At the MACE-MPA-0 (machine-learned potential) level, CsKSnCl6 [F-43m] (-2.4% uniaxial strain along [001]) shows a strain energy per atom of 0.584 meV atom⁻¹ and an applied uniaxial stress (σ > 0 for tension) of -0.234 GPa.